Task: estimate the scalar-relativistic r²SCAN result for a free pair of neutral nitrogen and potassium atoms (lowest electronic state found, positive if the K end is positive).
Answer: μ at 0.35 Å separation 2.55 D, μ at 0.4 Å separation 1.43 D, μ at 0.45 Å separation 0.13 D, μ at 0.5 Å separation -1.13 D, μ at 0.6 Å separation -1.92 D and μ at 0.7 Å separation -1.31 D

Q: What does DD-PBE0 on r²SCAN geometries give for an extra Cu atom in amorphous SiOₓ with x = 1.75 (charge +1, Fermi level at mid-gap, mean over cells' lowest sites) (remark: not checked against measurements; the glass is a bond-switching model)?
A: The solution energy relative to an isolated Cu atom is -0.93 eV.